DFT results

With rev-vdW-DF2, we obtain for Al(EtCp)Cl2 adsorbed on Al/Ru-terminated RuAl(110) (remark: an adsorbate's ring lies on the surface, and has nearly left its metal) a d(Al_ads–Ru_surf), shortest of 2.59 Å, a nearest-neighbour distance from adsorbate Al to surface Al of 2.60 Å, a d(C_ads–Ru_surf), shortest of 2.25 Å, a d(Cl_ads–Ru_surf), shortest of 2.59 Å, a longest carbon-carbon bond length in the adsorbate of 1.54 Å and a length of the Al–C bond in the adsorbed state of 2.02 Å.